{"compound": "Ba3AlS5", "space_group": "I4/mcm", "method": "r2SCAN+rVV10", "partial DOS of Ba 5d states at E_F per eV and Ba atom": 0.13, "partial DOS of Al 3p states at E_F per eV and Al atom": 0.019, "partial DOS of S 3p states at E_F per eV and S atom": 1.22}
{"compound": "Ba2AgAuZn", "space_group": "P21/m", "method": "r2SCAN meta-GGA", "partial DOS of Ba 5d states at E_F per eV and Ba atom": 0.81, "partial DOS of Ag 4d states at E_F per eV and Ag atom": 0.029, "partial DOS of Au 5d states at E_F per eV and Au atom": 0.033, "partial DOS of Zn 3d states at E_F per eV and Zn atom": 0.004}
{"compound": "Ce3AmV4O16", "space_group": "P-4m2", "method": "r2SCAN+U", "partial DOS of Ce 5d states at E_F per eV and Ce atom": 0.006, "partial DOS of Ce 4f states at E_F per eV and Ce atom": 2.16, "partial DOS of Am 6d states at E_F per eV and Am atom": 0.038, "partial DOS of Am 5f states at E_F per eV and Am atom": 4.16, "partial DOS of V 3d states at E_F per eV and V atom": 0.058, "partial DOS of O 2p states at E_F per eV and O atom": 0.019}
{"compound": "hexagonal Sc5Pt3", "space_group": "#193", "method": "r2SCAN meta-GGA", "partial DOS of Sc 3d states at E_F per eV and Sc atom": 1.02, "partial DOS of Pt 5d states at E_F per eV and Pt atom": 0.12}
{"compound": "tetragonal NbV2Ir", "space_group": "#131", "method": "r2SCAN meta-GGA", "partial DOS of Nb 4d states at E_F per eV and Nb atom": 0.42, "partial DOS of V 3d states at E_F per eV and V atom": 0.67, "partial DOS of Ir 5d states at E_F per eV and Ir atom": 0.25}
{"compound": "tetragonal La2MgIr4P3", "space_group": "#115", "method": "r2SCAN meta-GGA", "partial DOS of La 5d states at E_F per eV and La atom": 0.40, "partial DOS of La 4f states at E_F per eV and La atom": 0.085, "partial DOS of Ir 5d states at E_F per eV and Ir atom": 0.29, "partial DOS of P 3p states at E_F per eV and P atom": 0.21}
{"compound": "orthorhombic Cr5Al", "space_group": "#65", "method": "r2SCAN meta-GGA", "partial DOS of Cr 3d states at E_F per eV and Cr atom": 0.015, "partial DOS of Al 3p states at E_F per eV and Al atom": 0.003}
{"compound": "tetragonal LaRhAgSn2", "space_group": "#129", "method": "r2SCAN meta-GGA", "partial DOS of La 5d states at E_F per eV and La atom": 0.63, "partial DOS of La 4f states at E_F per eV and La atom": 0.095, "partial DOS of Rh 4d states at E_F per eV and Rh atom": 0.47, "partial DOS of Ag 4d states at E_F per eV and Ag atom": 0.059, "partial DOS of Sn 5s states at E_F per eV and Sn atom": 0.028, "partial DOS of Sn 5p states at E_F per eV and Sn atom": 0.42}
{"compound": "orthorhombic SrCa7Co6Fe2O24", "space_group": "#38", "method": "r2SCAN+U", "partial DOS of Sr 4d states at E_F per eV and Sr atom": 0.004, "partial DOS of Ca 3d states at E_F per eV and Ca atom": 0.005, "partial DOS of Co 3d states at E_F per eV and Co atom": 0.13, "partial DOS of Fe 3d states at E_F per eV and Fe atom": 0.077, "partial DOS of O 2p states at E_F per eV and O atom": 0.11}
{"compound": "tetragonal Hf2Rh4Pd2B", "space_group": "#139", "method": "r2SCAN meta-GGA", "partial DOS of Hf 5d states at E_F per eV and Hf atom": 0.10, "partial DOS of Pd 4d states at E_F per eV and Pd atom": 0.50, "partial DOS of Rh 4d states at E_F per eV and Rh atom": 0.79, "partial DOS of B 2p states at E_F per eV and B atom": 0.071}
{"compound": "YSi2", "space_group": "P6/mmm", "method": "r2SCAN meta-GGA", "partial DOS of Y 4d states at E_F per eV and Y atom": 0.64, "partial DOS of Si 3p states at E_F per eV and Si atom": 0.36}
{"compound": "ZrRu5Ga4", "space_group": "P4/mmm", "method": "r2SCAN meta-GGA", "partial DOS of Zr 4d states at E_F per eV and Zr atom": 0.22, "partial DOS of Ru 4d states at E_F per eV and Ru atom": 1.03, "partial DOS of Ga 4s states at E_F per eV and Ga atom": 0.009, "partial DOS of Ga 4p states at E_F per eV and Ga atom": 0.15}